DFT results

compound, symmetry, system, theory, remark, result, experimental value
PbGe9, I-4m2, -, HSE06, -, enthalpy of formation 0.09 eV/atom, -
Mg4InGaSb2N8, "Pm, monoclinic", -, HSE06, doubtful: it includes the strain energy of another functional's geometry, ΔE_mix vs. Pmn21 Mg2InSbN4 and Pmn21 Mg2GaSbN4 8.438 meV atom⁻¹, -
ordered Cd0.75Zn0.25Se, "R3m, rhombohedral", -, Stillinger-Weber (force field), -, frequency of the lowest Γ-point optical mode (negative values denote imaginary frequencies) 46.02 1/cm, -
zirconium(IV) oxide, "P42/nmc, tetragonal", at p = 20 GPa, WC, -, calculated E_gap 3.94 eV, "ZrO2 (tetragonal, P42/nmc) at ambient pressure: band gap 5.8 eV"
Pt4AsP6N, "P1, triclinic", -, PET-OMAD-S (machine-learned potential), -, polycrystalline transverse sound velocity 3.099 km s⁻¹; ΘD (elastic) 415.8 K, -
Ti4ZnCoN2, "Amm2, orthorhombic", -, LDA, doubtful: it includes the strain energy of another functional's geometry, ΔE_mix vs. Cmcm Ti2ZnN and Cmcm Ti2CoN -3.802 meV atom⁻¹, -
Rb2CaCl2I2, I4/mmm, -1% biaxial strain in the (001) plane, r2SCAN, -, length of lattice vector a 5.325 Å; length of lattice vector c 18.67 Å; theoretical density 3.362 g/cm3; average distance from each atom to its closest neighbor 3.075 Å; shortest Ca–neighbor distance in the first coordination shell 2.662 Å; distance from calcium to the furthest atom in its first coordination sphere 2.662 Å, -
AuHg2AlS4, I-42m, -, PBEsol, without LO-TO splitting, highest phonon wavenumber at q = 0 (without LO–TO splitting) 406 1/cm, -
MgZnSeTe, "Cc, monoclinic", -, PBEsol, -, incompressibility 48 GPa, -
GeSiC2, P-4m2, at 8 GPa, evGW0@PBEsol, -, calculated Eg^dir 2.702 eV, -
Mg2TeSe, Pmc21, -, GW (G0W0@r²SCAN), -, calculated E_gap 3.74 eV, -
SrPdSn3, "I4mm, tetragonal", -, r²SCAN+rVV10, -, calculated E_gap 0.00 eV, -
SrFe2S4, "I4/m, tetragonal", -, r2SCAN, -, frequency of the lowest Γ-point optical mode (negative values denote imaginary frequencies) -64.08 1/cm, -
Ga4BP4Sb, "R3m, rhombohedral", at p = 3 GPa, HSE12s, -, calculated E_gap 0.00 eV, -
SrPdCuGe2, "I-4m2, tetragonal", -, PBEsol, -, ab-plane ρ × λ 12.46 10⁻¹⁶ Ω m²; product of resistivity and electron mean free path along the c direction 10.86 10⁻¹⁶ Ω m²; polycrystalline Poisson's ratio ν (Hill average) 0.318; polycrystalline longitudinal elastic wave velocity vl 4.340 km s⁻¹; polycrystalline transverse sound velocity 2.242 km s⁻¹; ΘD (elastic) 281.2 K, -
BaLaAgS3, "Cmcm, orthorhombic", under uniaxial strain of -1.5% in the [001] direction, PBEsol, -, strain-induced change in total energy 1.396 meV atom⁻¹; uniaxial stress (tension positive) -1.194 GPa, -